DFT results

cubic CaF2, oxygen–fluorine defect pair (O(F)–F(i)), in its lowest form at each charge | DFT-HSE06 (remark: the spin is unsure; not checked against measurements) | lowest principal value of the elastic dipole (positive if it expands the crystal) (charge 0) 3.3 eV | middle principal value of the elastic dipole (positive if it expands the crystal) (charge 0) 5.7 eV | highest principal value of the elastic dipole (positive if it expands the crystal) (charge 0) 5.7 eV
near-interface oxygen interstitial in SiO2/4H-SiC(11-20), 1.7 Å into the 4H-SiC from interface 2, bonded to 3 Si at charge +2, bonded to 1 C + 1 Si at charge -2 | DFT-r2SCAN (remark: one site in one model; a metastable level in HSE06; includes a wider rearrangement of the stack; the defect moves or rebonds away from this site; the same calculation in HSE06 missed its lab check) | transition level above valence band of 4H-SiC (+1/0) 0.08 eV
amorphous In-Ga-Zn oxide (In:Ga:Zn = 1:1:2), O atom (neighbours Ga at 1.79 Å (which has 4 O), Zn at 1.97 Å (4 O), In at 2.06 Å (5 O); 2.7 Å from the defect) at an O vacancy (charge +2; the missing O was bonded to 2 Ga and 1 Zn; nearest metals Zn at 2.6 Å, Ga at 2.9 Å, Ga at 3.0 Å, Zn at 3.1 Å and Zn at 3.2 Å), 1 eV broadening, energy scale calibrated to ZnO's measured peak | r2SCAN with half a core hole (remark: such values missed their lab check; a learned potential made the glass; includes a lasting rearrangement of the glass) | onset of the O K-edge absorption (where the cross-section reaches 0.25 Mb) 531.87 eV | centroid of the O K-edge absorption (over 528 to 548 eV) 538.73 eV | peak energy of the O K-edge absorption (1st of 3 peaks) 535.7 eV | peak energy of the O K-edge absorption (2nd of 3 peaks) 543.2 eV | peak energy of the O K-edge absorption (3rd of 3 peaks) 546.7 eV
InGaZnO4 (#10), aluminum–fluorine defect pair (Al(Ga)–F(i)), with its cations ordered, net spin 3 μB at charge +2 and 2 μB at charge +1 | DFT-r2SCAN (remark: the same atoms are lower as another defect; one charge would lose its carrier to a band; depends on the cell's size; this method missed its lab check) | transition level above valence band (+2/+1) -0.37 eV | transition level below conduction band (+2/+1) 2.16 eV
Ru(EtCp)2 adsorbed on Al-terminated RuAl(100) precovered with 13.6 H per nm², 1.61 nm² cell | r2SCAN+rVV10//rev-vdW-DF2 (remark: the same calculation in rev-vdW-DF2 missed its lab check on clean surfaces) | adsorption energy (negative if bound) -1.73 eV
H transfer to the surface (SiHCl3* → SiCl3* + H*) on the Si-terminated TaSi2(10-12) slab with a preadsorbed Cl layer of 7.9 atoms nm⁻², 1.53 nm² cell | optB88-vdW//rev-vdW-DF2 (remark: the same calculation in rev-vdW-DF2 missed its lab check on clean surfaces' barriers; the surface itself rearranges; the layer rearranges into a lower form than its reference; counts from the reactant's rearranged layer; the top may be too high, as its layer is in a higher form than the reactant's; may include a further rebuilding of the surface) | activation barrier from the adsorbed reactant 1.51 eV
reaction Hf(NH2)CpCl3* → HfCp(NH)Cl3* + H* on Hf/N-terminated HfN(100) | r2SCAN+rVV10//rev-vdW-DF2 (remark: the same calculation in rev-vdW-DF2 missed its lab check) | activation barrier from the adsorbed reactant 1.00 eV
wurtzite AlN (#186), calcium–calcium defect pair (Ca(Al)–Ca(Al)), charge -1, spin 1/2, about Cs symmetry, nucleus: N with 4 Al at 1.87 to 1.91 Å, 2.83 Å from the atom with the most spin, mean of 2 alike | DD-PBE0 on HSE06 geometries | isotropic ¹⁴N hyperfine coupling a 3.87 MHz | axial ¹⁴N hyperfine coupling b (A∥ = a + 2b) 2.55 MHz | quadrupole coupling eQVzz/h of ¹⁴N 0.20 MHz | net spin on the atom (in its Voronoi cell) 0.043 electrons
the aqueous oxidation of the Ge-Ge bond of GeH(GeH3)(SiH3)-GeH3 (a cluster model of SiGe) by peracetic acid, 3 further explicit waters, etchant at 1 mol/L, one-step oxidation | ωB97M-V/C-PCM//B3LYP-D4 (remark: this method missed its lab check; the change with temperature is unreliable; B3LYP-D4 and ωB97M-V disagree, so the saddle may be misplaced; probably too high, as this functional overestimates saddles with a long O-O bond; ωB97M-V's barriers for Ge and SiGe are far above those from measured etch rates) | log10 of the Eyring rate per bond in s⁻¹ (80 °C, 1 mol/L of etchant) -12.7
zinc-blende AlP (#216), manganese atom occupying an aluminum lattice site (Mn(Al)), in the growth that favours it most, with chemical potentials relative to the elements of -0.71 eV for Mn and -0.98 eV for Al | r2SCAN with HSE06 band edges (remark: the defect may not keep this charge in a larger cell; not checked against measurements) | formation energy with Fermi level at valence band top (charge -2) 5.43 eV
amorphous multicomponent oxide with In, Ga and Zn cations in a mole ratio of 1:2:1, O atom (bonded to 1 In and 2 Ga; 3.23 Å from the defect) at an O vacancy holding one H (charge +1; as H on metal; the missing O was bonded to 1 In, 1 Ga and 1 Zn; nearest metals Ga at 1.8 Å, Zn at 2.3 Å, In at 2.6 Å, Ga at 3.2 Å and Zn at 3.3 Å) | DFT-r2SCAN (remark: not checked against measurements; a learned potential made the glass; without the cell's charged background, about 0.2 eV higher per unit of positive charge; with the core hole its sign may differ) | initial-state O 1s binding-energy shift (relative to its element's mean in the defect-free film) 0.86 eV | initial-state O 1s binding-energy shift (relative to the same atom without the defect) 0.40 eV
the reaction HCl* → Cl* + H* on Si-terminated NiSi2(111) precovered with 9.5 Cl per nm², 1.15 nm² cell | rev-vdW-DF2 (remark: not checked against measurements; the surface itself rearranges) | reaction energy (each species adsorbed separately) -0.12 eV